Calculated properties

formula, symmetry, case, method, remark, result
baddeleyite-type HfO2, -, "Ru on the Hf site, charge +2, spin 1, about C1 symmetry, nucleus: O with 1 Ru at 1.85 Å and 2 Hf at 2.25 to 2.26 Å, 1.85 Å from the atom with the most spin", PBEsol on HSE06 geometries, -, ¹⁷O hyperfine coupling (A_xx + A_yy + A_zz)/3 -5.61 MHz; ¹⁷O anisotropic hfi parameter (A∥ − a)/2 -10.5 MHz; eQV_zz/h at the ¹⁷O nucleus -4.90 MHz; atomic spin population (Voronoi partitioning) 0.183 electrons
amorphous InZnO_x (In/Zn = 1/1), -, "Zn atom (bonded to 5 O; 3.67 Å from the defect) at interstitial H (charge +1; as a hydroxyl; nearest metals In at 2.6 Å, Zn at 2.6 Å, In at 2.7 Å, In at 2.9 Å and In at 3.0 Å)", r²SCAN, such values missed their lab check; a learned potential made the glass; includes a lasting rearrangement of the glass, ⁶⁷Zn quadrupolar coupling constant C_Q -25.7 MHz; electric field gradient asymmetry parameter 0.18
gas-phase ligand exchange Cu(iPr-amd) + Al(CH3)3 → Cu(CH3) + Al(iPr-amd)(CH3)2, -, "iPr-amd: N,N'-diisopropylacetamidinate", transition-state theory with Eckart tunneling on PW6B95-D3(BJ)//ωB97X-D3(BJ), "not checked against measurements; in ωB97M-V at 300 °C it's limited by collisions, so only an upper bound; overstated, as the saddle lies below the reactants", decadic logarithm of the reaction rate constant in cm³ per molecule per second at 100 °C in the high-pressure limit -9.5; decadic logarithm of the reaction rate constant in cm³ per molecule per second at 200 °C in the high-pressure limit -9.5; decadic logarithm of the reaction rate constant in cm³ per molecule per second at 300 °C in the high-pressure limit -9.4; decadic logarithm of the reaction rate constant in cm³ per molecule per second at 400 °C in the high-pressure limit -9.4
alpha-Al2O3, -, "C on the Al site adjacent to interstitial H, charge -1, spin 1/2, about C1 symmetry, nucleus: Al with 6 O at 1.83 to 2.02 Å, 2.94 Å from the atom with the most spin", r2SCAN on HSE06 geometries, this charge is never the stable one; the isotropic part lacks core polarization, a_iso(²⁷Al) 7.86 MHz; b(²⁷Al) = (A_∥ − A_iso)/2 1.04 MHz
amorphous-phase InGaZnO4, -, "Zn atom (with a share of the trapped electrons; neighbours O at 2.03, 2.04, 2.09 and 2.26 Å; nearest metal In at 2.64 Å; 1.91 Å from the defect) at an O vacancy (charge 0; the missing O was bonded to 1 In, 1 Ga and 2 Zn; nearest metals In at 1.7 Å, Zn at 1.9 Å, Zn at 2.1 Å, Ga at 2.6 Å and In at 3.3 Å)", HSE06 on r2SCAN geometries, such values missed their lab check; a learned potential made the glass, ⁶⁷Zn quadrupolar coupling constant C_Q -13.0 MHz; electric field gradient asymmetry parameter 0.64
4H-SiC, -, "C-on-Si antisite defect adjacent to F on the C site, most favourable atomic arrangement for each defect charge", r²SCAN, not checked against measurements, (+1/+2) defect level above the top of the valence band 1.24 eV; pressure coefficient of the (+2/+1) transition level relative to the valence band maximum 6 meV/GPa; ∂(E_CBM − ε(+2/+1))/∂P -4 meV/GPa
O vacancy with added Cl near the interface of orthorhombic Hf0.5Zr0.5O2(100) on amorphous SiO2, -, "0.3 Å from interface 1, on the orthorhombic Hf0.5Zr0.5O2 side", HSE, one site in one model; not checked against measurements, binding energy (positive if bound) relative to a free Cl atom (Fermi level at the VBM of orthorhombic Hf0.5Zr0.5O2) 0.98 eV
(2×1) Si(100) with one chlorine atom chemisorbed on each atom of the surface dimers, -, "etch step (*Si)2CCl2 + HCl(g) → (*Si)CHCl2 + *SiCl (HCl breaking the C-Si back bond; once the site has reacted with 1 Cl2; C in place of the reacting Si atom), 1.18 nm² supercell", r2SCAN+rVV10, includes the strain of a crowded layer, "ZPE correction to the activation energy from the adsorbed state -0.05 eV; zero-point correction to the barrier measured from the separated reactants -0.04 eV; ZPE correction to the reactant adsorption energy 0.01 eV; ΔZPE of reaction, from isolated reactants to product 0.19 eV"
4H-SiC (P63mc) with Te on 0.781% of the Si sites (3.8×10²⁰ cm⁻³), -, "periodic array of neutral dopants, site beside 4 C (hexagonal), at the undoped r2SCAN lattice, site symmetry 3m, no spin-orbit coupling", TASK on r2SCAN geometries, "not checked against measurements; another form is close in energy, and other methods may prefer it", computed mean energy of the Te p level in the gap (above the valence band edge) 1.99 eV; computed bottom of the Te p level in the gap (above the valence band edge) 1.74 eV; computed top of the Te p level in the gap (above the valence band edge) 2.12 eV; Te p gap-state occupancy 100 %; share on Te of the Te p level in the gap 33 %
Ti at the (20-21)[1-210] symmetric tilt boundary in hexagonal close-packed Ru, -, 1.39 solutes per nm² of boundary, RPBE, the same calculation in r2SCAN missed its lab check, "E_seg at the most stable site (reference: most stable site in bulk Ru, negative = bound) -0.48 eV"
protonation of adsorbed acac by CH3OH* to form Hacac* and CH3O* on Co(0001), -, "Hacac: acetylacetone (enol), acac: acetylacetonate", optB88-vdW//rev-vdW-DF2, the same calculation in rev-vdW-DF2 missed its lab check, energy barrier measured from the isolated adsorbed reactants 0.32 eV
bare TiN(100), -, "reaction MoOCl4 → MoOCl3* + Cl*, 1.16 nm² cell, gas at 10 Pa", transition-state theory on optB88-vdW//r2SCAN+rVV10, "r2SCAN+rVV10 missed its lab check on sticking probabilities; other bonds change too; the adsorbed molecule has a nearly broken bond; the product can fall back, so it assumes a further step that takes 1 s", "log10 of net reaction events per site per second at 150 °C, disregarding competing reactions 3.8; log10 of net reaction events per site per second at 250 °C, disregarding competing reactions 3.2; log10 of net reaction events per site per second at 350 °C, disregarding competing reactions 2.7; log10 of net reaction events per site per second at 450 °C, disregarding competing reactions 2.4"
aqueous-phase reaction between H2O and Si(OH)(GeH3)(SiH3)2 forming Si(OH)2(SiH3)2 and GeH4, -, "in pure water, 1 M undissociated molecules, continuum solvation only", PBE0-D3(BJ)/SMD//B3LYP-D4, checked against only a few measurements, free energy of reaction ΔG_r (T = 25 °C) -65.1 kJ mol⁻¹
CH3N(CH2)CH3 on Al/Ni-terminated NiAl(110), -, -, rev-vdW-DF2, -, "d(C_ads–Ni_surf), shortest 2.03 Å; d(N_ads–Al_surf), shortest 2.07 Å; length of the longest C-N bond within the adsorbed species 1.51 Å"
WCl2, Cmce, -, rev-vdW-DF2, not checked against measurements, "ΔG_f(200 °C) from W(s) and Cl2(g, 1 bar), harmonic approximation -0.580 eV/atom; ΔG_f(300 °C) from W(s) and Cl2(g, 1 bar), harmonic approximation -0.526 eV/atom; ΔG_f(400 °C) from W(s) and Cl2(g, 1 bar), harmonic approximation -0.473 eV/atom"
amorphous InZnO_x (In/Zn = 5/1), -, "60 In atoms, undefected host, quenched structure no. 2", LAK on r2SCAN geometries, "such values missed their lab check, which had only other elements; a learned potential made the glass", overall mean magnitude of the ¹¹⁵In NMR quadrupolar coupling C_Q 197 MHz; mean absolute ¹¹⁵In quadrupolar coupling constant C_Q over the 31 sites coordinated by 5 O atoms 206 MHz; mean absolute ¹¹⁵In quadrupolar coupling constant C_Q over the 28 sites coordinated by 6 O atoms 190 MHz
cubic In2O3, -, "Fe on the In site, In site surrounded by 6 O atoms averaging 2.18 Å away, m_tot(q = +2) = 3 μB, m_tot(q = +1) = 4 μB, q = +1 not in its ground-state configuration", r²SCAN, "a lower electronic state was found; the host also self-traps holes; such barriers missed their lab check, and real ones can be far lower", "classical activation energy for hole capture at charge +1, from the CC diagram 0.06 eV"
"Ge(100)-(2×1):H,OH (one of each per dimer, OH at the same end of every dimer in a row)", -, "band of the Ge-O stretch of O bonded to Ge and Si (mixed with the Si-O stretch of O bonded to Ge and Si; one mode per cell) at the reacting site after the step O-H* + SiMe3(NMe2) → O-SiMe3* + HNMe2, 1.3 nm² supercell", GGA-PBEsol, the product may have lower forms, mean length of the bonds involved in the stretch 1.804 Å
Nb, Im-3m, "hop of a host Nb atom into an adjacent Nb vacancy, jump vector (0.5, 0.5, 0.5) in fractional coordinates, jump length 2.86 Å", LAK + a wind-force scattering model, the same calculation in r2SCAN missed its lab check; its sign is often wrong in transition metals, wind effective charge–resistivity product K for current along the hop direction (negative if the atom is pushed with the electrons) 139 uOhm cm
W(110) (clean surface), -, "reaction MoCl5 → MoCl4* + Cl* at a full inhibitor layer of trimethylamine (bound by NMe3 → C3H8N* + ½ H2; 3.4 per nm²), less one molecule per cell,, 1.48 nm² surface unit cell", optB88-vdW//r2SCAN+rVV10, not checked against measurements; an unconfirmed saddle, "apparent activation energy relative to the separated reactants -4.20 eV; surface reaction barrier starting from the adsorbed state -0.08 eV; increase in TS energy caused by the inhibitor, relative to the uninhibited surface, each at its best site 1.79 eV"
amorphous SiO2 surface with an OH density of 4.1 nm⁻², -, "reaction O-H* + Hf(MeCp)2Me(OMe) → O-Hf(MeCp)2Me* + MeOH (Hf(MeCp)2Me(OMe) = methoxo(methyl)bis(methylcyclopentadienyl)hafnium) at a full inhibitor layer of butylphosphonic acid (bound by BuPO3H2 + OH* → PC4H10O3* + H2O; 3.4 per nm²), 1.45 nm² surface unit cell", rev-vdW-DF2//r2SCAN+rVV10, not checked against measurements; one patch of a glass that a learned potential made; the separated products may be too high; the slab has a lower form, E(separated products) − E(separated reactants) 2.50 eV
"amorphous mixed oxide of indium, gallium and zinc in the atomic proportions 1:3:2", -, "O atom (neighbours Ga at 1.83 Å (which has 4 O), Ga at 1.83 Å (5 O), Zn at 1.89 Å (4 O)), melt-quench model no. 4, without defects, 1 eV smearing, energy calibration from the experimental ZnO peak position", LAK with a full core hole on r2SCAN geometries, such values missed their lab check; a learned potential made the glass, photon energy at which the O K-edge absorption cross section first reaches 0.25 Mb 533.01 eV; O K-edge absorption centroid position in the 528–548 eV window 538.70 eV; O K-edge XAS peak position (1st of 2 peaks) 535.5 eV; energy of the 2nd of 2 peaks in the O K-edge XANES 539.3 eV
rutile TiO2, P42/mnm, "Ga on Ti's site, charge +1, spin 1, about Cs symmetry, nucleus: Ga with 6 O at 1.93 to 2.02 Å, part of the defect, 2.02 Å from the atom with the most spin", HSE, the isotropic part lacks core polarization, smallest-magnitude principal value of the ⁶⁹Ga hyperfine tensor -58.7 MHz; intermediate-magnitude principal value of the ⁶⁹Ga hyperfine tensor -59.1 MHz; largest-magnitude principal value of the ⁶⁹Ga hyperfine tensor -59.7 MHz
pristine RuAl(110), -, "surface Ru atom (bonded to 6 Al and 4 Ru, and to Cl of the adsorbate; level with the adsorbate-free surface's top heavy atom; one of 3 alike) beside reacted WCl6 (split into Cl4W (on Al and Ru) and 2 × Cl (on Al and Ru)), areal coverage of 1.00 per square nanometer", r2SCAN on r2SCAN+rVV10 geometries, other products may be lower, ground-state q_Bader(Ru) -1.60 e; Bader charge of Ru with the core hole (hole charge included) -1.47 e; range of initial-state Ru 3d5/2 core-level shifts among like atoms (max − min) 0.26 eV
gaseous RuH(MeCp), -, -, ωB97X-D3(BJ), -, molecular dipole moment 2.43 D
pre-reaction complex of the gas-phase addition MoOCl3 + CH3OH → Mo(CH3O)(OH)Cl3, -, 2S+1 = 2, PBE0-D3(BJ)//ωB97X-D3(BJ), not checked against measurements, relative enthalpy ΔH at 298 K (isolated reactants taken as zero) -94.6 kJ mol⁻¹
Ag-decorated Σ5 (210)[001] symmetric tilt GB in face-centred cubic Cu, -, "replacing Cu, 7.0 solute atoms per nm²", r²SCAN, -, "shortest silver-copper distance 2.68 Å; Bader charge of the Ag solute -0.10 e; increase in normal expansion over the pure, solute-free grain boundary 0.35 Å"
otherwise H-covered Si(110), -, "reaction GeH3* + H* → GeH2* + H2(g) (elimination from an adsorbed fragment; the group's H leaves with the other site's H) at two bonded surface atoms (Ge-GeH3 and Ge-H), 1.25 nm² cell", r2SCAN+rVV10, not checked against measurements; the path's product lies well above the lowest, "net reaction energy to the desorbed, separated products 1.83 eV; surface reaction energy excluding product desorption 1.75 eV; E_des (product) 0.07 eV"
Si2CN4, Aea2, interstitial As, HSE, a lower state may be missing; the host's gap may be too narrow; this method missed its lab check, (+2/+3) defect level above the top of the valence band 0.75 eV; (+2/+3) defect level below the bottom of the conduction band 5.06 eV; (+1/+2) defect level above the top of the valence band 1.31 eV; (+1/+2) defect level below the bottom of the conduction band 4.50 eV; (0/+1) defect level above the top of the valence band 2.35 eV; (0/+1) defect level below the bottom of the conduction band 3.46 eV
O at the coincidence-site interface joining Rh(111) to TiN(001), -, "minimum-energy site, areal solute density 1/1.00 nm⁻², commensurate 16:11 surface cells, θ = 4.3°, ε(TiN) = 2.4%, -0.8%", r²SCAN, "an idealized interface, with no sites tried inside the TiN", nearest Ti neighbour distance from the O solute 1.95 Å; nearest Rh neighbour distance from the O solute 2.00 Å; nearest N neighbour distance from the O solute 2.39 Å; Bader charge of the O solute -1.04 e; Voronoi volume V_V of solute O 11.8 Å^3
the reaction Rh(acac)3* → Rh(CH3C(O)CHC(CH2)O)(acac)2* + H* on Rh(111) precovered with 3.8 CO per nm², -, "1.57 nm² cell, acac: acetylacetonate", rev-vdW-DF2, "the barrier may be too high, as the path starts above the reactants' lowest state", "stretched C-H bond length in the TS geometry (bond breaking) 1.44 Å; rigid-slab imaginary frequency at the first-order saddle point, given as a positive number 723 cm⁻¹; net QTAIM charge on the adsorbate in the transition state -0.05 e; ΔZPE‡ (forward) -0.15 eV"
CH2CHC adsorbed on the Si-terminated NiSi2(111) surface, -, -, rev-vdW-DF2, -, "d(C_ads–Si_surf), shortest 1.80 Å; d(C_ads–Ni_surf), shortest 2.02 Å; length of the longest C-C bond within the adsorbed species 1.50 Å; length of the longest C-H bond within the adsorbed species 1.11 Å"